First-principles data

r2SCAN+DMFT at 600 K with no U on the anions, paramagnetic, at long wavelengths run on Ni2Ge3O8 in C2/m, No. 12 finished: long-wave refractive index by DMFT = 1.97
r2SCAN+DMFT at 600 K with U = 4 eV and no U on the anions, paramagnetic, at long wavelengths run on trirutile Ta2VO6, u: 4.0, double counting: following, bands: r2scan, kelvin: 600, wavelength: 633 finished: long-wave refractive index by DMFT = 2.34
r2SCAN+DMFT at 600 K with no U on the anions, paramagnetic, at long wavelengths run on Ni3SiO6 in R3, No. 146, double counting: following, bands: r2scan, kelvin: 600, wavelength: 633 finished: long-wave refractive index by DMFT = 2.95
r2SCAN+DMFT at 600 K with no U on the anions, paramagnetic, at long wavelengths run on VO in C2/m, No. 12 finished: long-wave refractive index by DMFT = 2.55
PBEsol+DMFT at 600 K with no U on the anions, paramagnetic, at long wavelengths run on FeAuO2 in P41212, No. 92 finished: long-wave refractive index by DMFT = 2.22
r2SCAN+DMFT at 600 K with a U on the anions, paramagnetic, at long wavelengths run on Ni2O3 in R-3, No. 148, double counting: following, bands: r2scan, kelvin: 600, wavelength: 633 finished: long-wave refractive index by DMFT = 3.11
r2SCAN+DMFT at 600 K with no U on the anions, paramagnetic, at long wavelengths run on TiVO4 in C2/m, double counting: following, bands: r2scan, kelvin: 600, wavelength: 633 finished: long-wave refractive index by DMFT = 2.64
r2SCAN+DMFT at 600 K with no U on the anions, paramagnetic, at long wavelengths run on CrVWO6 in P42nm, No. 102, double counting: following, bands: r2scan, kelvin: 600, wavelength: 633 finished: long-wave refractive index by DMFT = 2.86
r2SCAN+DMFT at 600 K with no U on the anions, paramagnetic, at long wavelengths run on Ta6V3O11 in P-3m1, No. 164, double counting: following, bands: r2scan, kelvin: 600, wavelength: 633 finished: long-wave refractive index by DMFT = 3.06
r2SCAN+DMFT at 600 K with no U on the anions, paramagnetic, at long wavelengths run on TlBiNiMnO6 in P-1, No. 2 finished: long-wave refractive index by DMFT = 2.96
r2SCAN+DMFT at 600 K with no U on the anions, paramagnetic, at long wavelengths run on TiTaO4 in Pc, No. 7, double counting: following, bands: r2scan, kelvin: 600, wavelength: 633 finished: long-wave refractive index by DMFT = 2.89
r2SCAN+DMFT at 600 K with no U on the anions, paramagnetic, at long wavelengths run on tetragonal perovskite PbVO3, double counting: following, bands: r2scan, kelvin: 600, wavelength: 633 finished: long-wave refractive index by DMFT = 2.58
r2SCAN+DMFT at 600 K with no U on the anions, paramagnetic, at long wavelengths run on HgNiMn2O6 in R3, No. 146 finished: long-wave refractive index by DMFT = 2.62
r2SCAN+DMFT at 600 K with no U on the anions, paramagnetic, at long wavelengths run on NiCoMn2O6 in R3, No. 146, double counting: following, bands: r2scan, kelvin: 600, wavelength: 633 finished: long-wave refractive index by DMFT = 2.46
PBEsol+DMFT at 600 K with no U on the anions, paramagnetic, at long wavelengths run on γ-Fe2SiO4 in Fd-3m finished: long-wave refractive index by DMFT = 1.91; vs experimental value: Fe2SiO4 (fayalite, Pnma): refractive index = 1.86 (at 589 nm, anisotropic crystal)
PBEsol+DMFT at 600 K with no U on the anions, paramagnetic, at long wavelengths run on rock-salt MnO in Fm-3m, No. 225 finished: long-wave refractive index by DMFT = 2.03; vs experimental value: refractive index = 2.18 (at 589 nm)